First-principles data

When HfCo2Au in P4/mmm is calculated with GGA-PBEsol, the calculated band gap is 0.00 eV.

We ran r2SCAN meta-GGA on ScK$_{2}$RbCl$_{6}$ in R$\bar{3}$, no. 148 (+1% strain applied along the [11$\bar{2}$0] axis) and found that its volume is 32.2 Å³ per atom.

When AlZnCuTi in Pmmm, no. 47 (at the lattice parameters of TiAuZnAl) is calculated with r2SCAN meta-GGA, the density of states within about 0.2 eV of the Fermi level is 0.700 states/eV per atom and the mean Fermi velocity is 3.721 10⁵ m/s.

When SnNa$_{2}$GeCl$_{6}$ in R3, no. 146 is calculated with r2SCAN meta-GGA, the hole mass (harmonic mean over directions) is 1.849 m_e, the shear modulus (Hill average) is 3.70 GPa, the Young's modulus (Hill average) is 9.56 GPa, the elastic constant C11 is 13.95 GPa and the elastic constant C12 is 7.91 GPa.